According to PBEsol, YAlN2 in C2/m has a n_avg (long-wavelength limit, mean over directions) of 2.460.
At the r2SCAN level, MgN₆ in Fddd shows a n_avg (long-wavelength limit, mean over directions) of 1.506.
According to PBEsol, Al₈AsP₇ in R3m has a n_avg (long-wavelength limit, mean over directions) of 2.906 and an extraordinary minus ordinary refractive index of -0.001.
At the r2SCAN level, rutile GeO₂ ([001], [100] shear strain component = +1.8%) shows a n_avg (long-wavelength limit, mean over directions) of 2.003. As measured, unstrained GeO2 (crystalline, 6-coordinated Ge, P42/mnm) has a refractive index of 2.016 (at 589 nm, mean over crystal directions if anisotropic).